With HSE06, we obtain for In_Sn in free-standing monolayer 1T-SnS2 (remark: a lower bound, as the guest's own compounds aren't counted; not checked against measurements) a formation energy when neutral (Sn-rich, with In from solid In) of 1.13 eV and a formation energy when neutral (S-rich, with In from solid In) of -0.23 eV.
Calculations on an O vacancy (charge +1; the missing O was bonded to 2 Ga and 1 Zn; nearest metals Ga at 1.8 Å, Ga at 1.8 Å, Zn at 2.2 Å, Ga at 3.2 Å and In at 3.4 Å) in amorphous InGaZnO4 of low density (5.24 g/cm³) with r2SCAN (remark: not checked against measurements; a learned potential made the glass; this form is never the stable one in HSE06) yield a standard deviation of the whole ESR pattern from In, Ga and H hyperfine splittings of 54.2 mT, a standard deviation of the whole ESR pattern from In, Ga and H hyperfine splittings (without the nucleus that adds most) of 22.6 mT and a participation ratio of the spin (as a share of a cell of about 170 atoms) of 0.052.
With ωB97M(2)//PBE0-D3(BJ), we obtain for the gas-phase reaction GeMe3Br → GeMe2Br + Me a bond dissociation enthalpy at 298 K of 340.3 kJ/mol.
With B2GP-PLYP-D3(BJ)//ωB97X-D3(BJ), we obtain for gaseous GaMe(iPr) (name: isopropyl(methyl)gallium) (remark: not checked against measurements) a vertical ionization energy of 6.71 eV, an adiabatic ionization energy of 5.73 eV, a vertical electron affinity of 0.60 eV, an adiabatic electron affinity of 1.01 eV and an anion vertical detachment energy of 1.29 eV.
Calculations on the splitting of a free CuF(OH) molecule into neutral Cu(OH) and F fragments with PBE0-D3(BJ)//ωB97X-D3(BJ) (remark: not checked against measurements; the double hybrid and the other functionals disagree) yield a bond dissociation energy at 0 K of 3.94 eV.
Calculations on the gas-phase ligand exchange Rh(hfac)(CO)2 + Al(CH3)3 → Rh(CH3)(CO)2 + Al(hfac)(CH3)2 (hfac: hexafluoroacetylacetonate) with ωB97X-D3(BJ) yield a Rh-C distance (new bond in the first product) of 2.04 Å, a Rh-C Mayer bond order (new bond in the first product) of 0.86, a Hirshfeld charge on the Rh in the first product of 0.23 e, a Al-O distance (new bond in the second product) of 1.88 Å, a Al-O Mayer bond order (new bond in the second product) of 1.23 and a Hirshfeld charge on the Al in the second product of 0.52 e.
With ωB97M-V/SMD//B3LYP-D4, we obtain for the intermediate in the aqueous cleavage of the Si-O bond of Si(OH)2-O in the ring Si(OH)2O(SiH2O)3 (a cluster model of SiO2) by F⁻ (3 further explicit waters, etchant at 1 mol/L, associative path; at this point: adduct) a Si-O Wiberg bond order (bond to the leaving group) of 0.64, an intrinsic atomic orbital charge on the central Si of 1.90 e, an intrinsic atomic orbital charge on the leaving O of -1.02 e and a Si-F Wiberg bond order (new bond) of 0.43.
Calculations on a C atom (in C5H8O2; bonded to O and 3 C; C-O 1.42 Å, C-C 1.49 to 1.52 Å) of reacted acetylacetone (enol) (turned into C6H11O2 (with CH3 from the slab, on Si)) on amorphous SiO2 with 4.1 Si-CH3 per nm² (coverage 0.69 per nm²) with r2SCAN on r2SCAN+rVV10 geometries (remark: one small patch, and a learned potential made the glass; other products may be lower) yield a Bader charge of C (ground state) of 0.45 e, a Bader charge of C (with the core hole, counting its charge) of -0.54 e and an adsorbate's gain of Bader electrons with the core hole (which overstates the charge transfer) of 0.26.
With rev-vdW-DF2, we obtain for Co(CO)3 adsorbed on Si-terminated CoSi2(111) precovered with 16.1 Si per nm² (1.12 nm² cell) (remark: this method missed its lab check on clean surfaces; an adsorbed state may be short-lived) a change in adsorption energy from the clean surface (positive if weaker) of 0.72 eV.
With RPBE-D3//r2SCAN+rVV10, we obtain for 1,2,4-triazole adsorbed on hydroxylated monoclinic ZrO2(-111), with 4.5 bridging OH per nm² (molecular adsorbate, areal density 0.75 nm⁻²) (remark: not checked against measurements) an adsorption energy (negative if bound) of -1.23 eV.
With HSE06 on r2SCAN geometries, we obtain for an In atom (bonded to 6 O; 2.74 Å from the defect) at interstitial H (charge +1; as a hydroxyl; nearest metals In at 2.5 Å, Ga at 2.7 Å, In at 2.7 Å, In at 2.8 Å and In at 3.1 Å) in amorphous In-Ga-Zn oxide (In:Ga:Zn = 2:1:1) (remark: such values missed their lab check, which had only other elements; a learned potential made the glass) a quadrupole coupling C_Q of ¹¹⁵In of -240 MHz.
With r2SCAN, we obtain for an interstitial O atom adjacent to an O-on-N substitution (O(i)–O(N)) in β-Si3N4 (space group P6_3/m) (-1 charge state, on the 3-fold coordinated N site (N–Si = 1.73 Å)) a Bader charge of Si (one atom 0.7 Å from the defect's centre) of 3.10 e, a Bader charge of N (one atom 1.6 Å from the defect's centre) of -2.31 e, a Bader charge of N (mean over 2 atoms 1.7 Å from the defect's centre) of -2.31 e, a Bader charge of Si (one atom 2.9 Å from the defect's centre) of 3.08 e, a Bader charge of N (one atom 3.1 Å from the defect's centre) of -2.30 e and a Bader charge of Si (mean over 2 atoms 3.5 Å from the defect's centre) of 3.12 e.
Calculations on the reaction CHCO* → CHC* + O* on Mo(321) with RPBE//rev-vdW-DF2 yield an activation barrier from the adsorbed reactant of 0.45 eV.
With transition-state theory on r2SCAN+rVV10, we obtain for the reaction Ru(dmbd)(CO)2* + H2 → RuH(CO)2(dmbd·H)* (and then RuC8H12O2 leaves to the gas) on amorphous HfO2 with 6.7 OH per nm², carrying the product of Ru(dmbd)(CO)3 → Ru(dmbd)(CO)2* + CO (1.19 nm² cell, gas at 10 Pa) (remark: not checked against measurements; one patch of a glass that a learned potential made; the precursor's own reaction is doubtful; the saddle may be that of another motion) a log10 of the prefactor of the reaction from the adsorbed state in s⁻¹ (250 °C) of 13.6 and a log10 of the rate constant of the reaction from the adsorbed state in s⁻¹ (250 °C) of 4.5.
With harmonic transition-state theory on RPBE//rev-vdW-DF2, we obtain for the reaction RhO(EtCp)* → Rh(EtCp)* + O* on Rh(211) (remark: a bond is so stretched that an adsorbate may be little more than its pieces; the barrier may be far too high, as the path may not begin at the reactant's lowest pose) a log10 of the forward rate constant in s⁻¹ (200 °C) of 7.2, a log10 of the forward rate constant in s⁻¹ (300 °C) of 8.2 and a log10 of the forward rate constant in s⁻¹ (400 °C) of 8.9.
Calculations on pyrrole adsorbed on bare Cu(111) (molecular adsorbate, areal density 1.14 nm⁻²) with r2SCAN+rVV10 yield a net Bader charge on the adsorbate of 0.11 e and a work function change on adsorption of -1.08 eV.
With RPBE//r2SCAN+rVV10, we obtain for the reaction Br* + H* → HBr (ligand's removal by adsorbed hydrogen; following HBr → Br* + H*) on clean ruthenium (0001) surface (surface cell area 1.01 nm²) (remark: not checked against measurements) a reaction energy (to the separated products) of 1.97 eV, a reaction energy (to the adsorbed products, before desorption) of 2.03 eV and a desorption energy of the gaseous product of -0.06 eV.
With B2GP-PLYP-D3(BJ)//ωB97X-D3(BJ), we obtain for gaseous Mo(O2CH)2⁻ (sextet, rearranged, anion of: bis(formato)molybdenum) (remark: a ground state's spin is unsure) an electronic energy of the quartet relative to the sextet of 0.33 eV.
With HSE06 ΔSCF on r2SCAN+rVV10 geometries, we obtain for a surface O atom (bonded to H and 2 Ga; 0.1 Å below the adsorbate-free surface's top heavy atom) beside reacted acetic acid (split into C2H3O2 (on Ga) and H (on O)) on beta-Ga2O3 (010) (clean surface) (coverage 0.73 × 10¹⁴ cm⁻²) (remark: its lab check passed, but had no case like this; the surface is metastable, as it has a lower form; other products may be lower) a core-level O 1s binding energy (from the vacuum level of the adsorbate-free surface, calibrated to one measured line) of 538.58 eV and a core-level O 1s binding-energy shift (relative to the substrate's own line) of 2.29 eV.
With scalar-relativistic r2SCAN, we obtain for an isolated pair of neutral Co and Ni atoms (lowest electronic state found, relative to the separate atoms) (remark: not checked against measurements) an interaction energy (0.6 Å apart) of 605.0 eV and an interaction energy (0.7 Å apart) of 336.3 eV.
With PBEsol, we obtain for antipolar orthorhombic (Pbca) HfO2 with Dy on 12.5% of the cation sites and compensating vacancies on 3.12% of the O sites (stress-free, one quasi-random Hf28Dy4O62 cell) (remark: not checked against measurements) a shortest edge of the pseudocubic cell of 5.042 Å, a middle edge of the pseudocubic cell of 5.108 Å and a longest edge of the pseudocubic cell of 5.243 Å.
Calculations on a pair of neutral Na and Rb atoms in vacuum (lowest-energy spin-unrestricted solution found) with scalar-relativistic r2SCAN yield an expectation value of S² (0.2 Å apart) of 2.00, an expectation value of S² (0.25 Å apart) of 2.00, an expectation value of S² (0.3 Å apart) of 1.00, an expectation value of S² (0.35 Å apart) of 1.00, an expectation value of S² (0.4 Å apart) of 1.00 and an expectation value of S² (0.45 Å apart) of 1.00.
With r2SCAN ΔSCF on r2SCAN+rVV10 geometries, we obtain for a C atom (in CO; bonded to O, and to 2 Si of the surface) of reacted CO (inserted into a surface Si-Si bond) on (2×1)-reconstructed Si(100) surface with each dimer atom capped by one F (coverage 0.85 × 10¹⁴ cm⁻²) (remark: other products may be lower; less sure, as electrons probably drifted into a level that the hole pulls down) a core-level C 1s binding energy (from the vacuum level of the adsorbate-free surface, calibrated to one measured line) of 291.65 eV.
Calculations on P63mc ZnO containing 2.6×10²¹ cm⁻³ of Mg_Zn substitutional defects (6.25% of Zn sites) (neutral dopants in a periodic supercell, undoped r2SCAN lattice parameters, without SOC) with TASK on r2SCAN geometries (remark: not checked against measurements) yield a shift of the valence band edge on doping (aligned at the host's cores) of -0.054 eV, a spectral weight kept by the valence band edge of 93 %, a share of the valence band edge on Mg of 0.1 %, a shift of the conduction band edge on doping (aligned at the host's cores) of 0.109 eV, a spectral weight kept by the conduction band edge of 99 % and a share of the conduction band edge on Mg of 0.9 %.